Zr3Pd4As4 (I-42m) by r2SCAN+SOC -> ΔHf -0.8 eV atom⁻¹
Zr4CN3 (Pm-3m) by HSE -> ΔHf -1.7 eV atom⁻¹
TaV2C (Cmcm) by AM05 -> calculated band gap 0.0 eV
Co3Al (Fm-3m) by MVS -> DOS near EF (about ±0.2 eV) 0.854 states/eV per atom, ⟨vF⟩ 3.090 10⁵ m/s, DOS spin polarization near EF -65.28 %, largest local spin magnetic moment μ_spin 2.022 Bohr magnetons
BaCuIn (P-6m2) by SG4 -> calculated band gap 0.0 eV
InLaPt4 (F-43m) by HSE03 -> calculated band gap 0.0 eV
MgO (magnesia) (Cmc2_1) by GGA-PBEsol -> Hill shear modulus 41.36 GPa, E_Hill 110.7 GPa, elastic constant C11 194.4 GPa, elastic constant C12 104.9 GPa, elastic constant C13 100.0 GPa, elastic constant C33 106.4 GPa [measured: MgO (cubic, Fm-3m): shear modulus = 128 GPa (polycrystal, 293 K), Young's modulus = 300 GPa (polycrystal, 293 K)]
Ti2Ni3Al (P4/mmm), on the lattice of Ti2Ru3Al by r²SCAN -> lowest zone-center optical phonon frequency (negative if imaginary) 39.57 cm⁻¹
SrMg2H6 (P4/mmm), at 4 GPa by r²SCAN -> calculated direct gap Eg,dir 3.220 eV
Pb2SiGeC2 (P3m1) by r²SCAN -> V/N 19 Å3/atom
LaNiCu2 (R-3m) by optB86b-vdW -> ΔHf -0.2 eV atom⁻¹
Z phase (TaCrN), biaxial ε∥ = +1%, (100) plane by PBEsol+DMFT -> long-time d-shell moment in the paramagnet (maximum over sites) 0.109 Bohr magnetons, maximum instantaneous local moment of a d shell 1.880 Bohr magnetons, ratio of the quasiparticle effective mass to the band mass 1.202
TaMoIr2 (I-4m2) by MACE-MPA-0 (machine-learned potential) -> elastic constant C44 129.1 GPa, VRH Poisson's ratio 0.334, isotropic aggregate VP 4.868 km/s, aggregate shear-wave velocity VS 2.428 km/s, θD from elastic constants 324.7 K
Rh2AgGa3 (P4/mmm) by r²SCAN -> DOS near EF (about ±0.2 eV) 0.362 states/eV per atom, direction-averaged ωp 4.280 eV, intraband plasma frequency ωp (E ∥ ab) 4.029 eV, Drude ħω_p (c-axis component) 4.743 eV, orientationally averaged ρλ figure of merit 16.56 10⁻¹⁶ Ω m², in-plane ρλ product 18.23 10⁻¹⁶ Ω m²
Mg3ZnO4 (P-6m2) by CAM-B3LYP -> calculated band gap 7.3 eV
AlNb2Mo3 (Cmmm) by GGA-PBEsol -> compression modulus 213 GPa